First-principles data

Crystal  Symmetry  Method  Result
CsKPo  Pnma  r2SCAN+rVV10  mean Bader basin volume (Cs) 45.2 Å³; mean Bader basin volume (K) 24.6 Å³; mean Bader basin volume (Po) 72.1 Å³
AgPd3Ca2Ge4  P-4m2, #115  r²SCAN  mean Bader basin volume (Ca) 14.2 Å³; mean Bader basin volume (Pd) 21.9 Å³; mean Bader basin volume (Ag) 20.3 Å³; mean Bader basin volume (Ge) 19.4 Å³
ScYb2SbO6  P21/c, #14  r²SCAN  mean Bader basin volume (Yb) 13.9 Å³; mean Bader basin volume (Sc) 8.5 Å³; mean Bader basin volume (Sb) 9.4 Å³; mean Bader basin volume (O) 13.1 Å³
CuTi4C2  Cmcm, #63  r²SCAN  mean Bader basin volume (Ti) 10.1 Å³; mean Bader basin volume (Cu) 20.5 Å³; mean Bader basin volume (C) 13.7 Å³
C31H34Co3O6P3  P1  r2SCAN+rVV10  mean Bader basin volume (Co) 10.2 Å³; mean Bader basin volume (H) 6.8 Å³; mean Bader basin volume (C) 11.3 Å³; mean Bader basin volume (P) 9.8 Å³; mean Bader basin volume (O) 19.5 Å³
C12H16Cl2O3S  P-1, #2  r2SCAN+rVV10  mean Bader basin volume (C) 9.6 Å³; mean Bader basin volume (H) 6.3 Å³; mean Bader basin volume (O) 17.2 Å³; mean Bader basin volume (S) 5.4 Å³; mean Bader basin volume (Cl) 29.5 Å³
Ga4Au3Sr2Ge  P-4m2, #115  r²SCAN  mean Bader basin volume (Sr) 19.0 Å³; mean Bader basin volume (Au) 27.7 Å³; mean Bader basin volume (Ga) 17.4 Å³; mean Bader basin volume (Ge) 22.8 Å³
GaAu5Mg  P4/mmm, #123  r²SCAN  mean Bader basin volume (Mg) 5.7 Å³; mean Bader basin volume (Au) 21.8 Å³; mean Bader basin volume (Ga) 11.7 Å³
CaLaIrGe2  C2/m  r²SCAN  mean Bader basin volume (Ca) 14.8 Å³; mean Bader basin volume (La) 22.2 Å³; mean Bader basin volume (Ir) 27.9 Å³; mean Bader basin volume (Ge) 26.2 Å³
BiCuPtS3  P212121  r²SCAN  mean Bader basin volume (Bi) 23.1 Å³; mean Bader basin volume (Cu) 13.3 Å³; mean Bader basin volume (Pt) 20.1 Å³; mean Bader basin volume (S) 21.6 Å³
RhLaGeN  P4/nmm, #129  r²SCAN  mean Bader basin volume (La) 20.8 Å³; mean Bader basin volume (Rh) 18.5 Å³; mean Bader basin volume (Ge) 13.6 Å³; mean Bader basin volume (N) 16.4 Å³
In2MgF4  C2/c, #15  r²SCAN  mean Bader basin volume (Mg) 4.5 Å³; mean Bader basin volume (In) 26.8 Å³; mean Bader basin volume (F) 14.6 Å³
Fe2HfSi2  Pbcm, #57  r²SCAN  mean Bader basin volume (Hf) 12.7 Å³; mean Bader basin volume (Fe) 12.3 Å³; mean Bader basin volume (Si) 14.2 Å³
ZnRu3Sc2  R-3m, #166  r²SCAN  mean Bader basin volume (Sc) 11.2 Å³; mean Bader basin volume (Ru) 20.3 Å³; mean Bader basin volume (Zn) 14.1 Å³
Mg3Ni4Al  P4/mmm  r²SCAN  mean Bader basin volume (Mg) 5.4 Å³; mean Bader basin volume (Ni) 20.9 Å³; mean Bader basin volume (Al) 6.0 Å³
Ca6AuGa5  Cmmm  r²SCAN  mean Bader basin volume (Ca) 14.6 Å³; mean Bader basin volume (Au) 36.0 Å³; mean Bader basin volume (Ga) 33.2 Å³